Computed values

compound  system  theory  remark  core-electron binding energy shift ΔCEBE of O 1s from the O mean in the defect-free film [eV]
amorphous In-Ga-Zn oxide (In:Ga:Zn = 5:1:3)  O atom (of a hydroxyl; neighbours Ga at 1.87 Å (which has 4 O), In at 2.18 Å (5 O); H at 0.990 Å; 0.99 Å from the defect) at interstitial H (charge +1; as a hydroxyl; nearest metals In at 2.5 Å, Ga at 2.5 Å, Zn at 2.9 Å, In at 2.9 Å and In at 3.1 Å)  r2SCAN ΔSCF  a learned potential made the glass; includes a lasting rearrangement of the glass; without the cell's charged background, about 0.2 eV higher per unit of positive charge  1.72
amorphous 2:1:3 indium-gallium-zinc oxide  O atom (neighbours Zn at 1.97 Å (which has 4 O), In at 2.14 Å (5 O), Zn at 2.20 Å (4 O), In at 2.29 Å (6 O)), quenched, defect-free, sample ID 4  LAK ΔSCF on r2SCAN geometries  not checked against measurements; a learned potential made the glass  -0.48